{"formula": "hexagonal SrPd6Si4", "sg": "P-6m2, hexagonal", "xc": "r2SCAN meta-GGA", "real part of the dielectric constant at a wavelength of 633 nm": -3.6, "imaginary part of the dielectric constant at a wavelength of 633 nm": 12}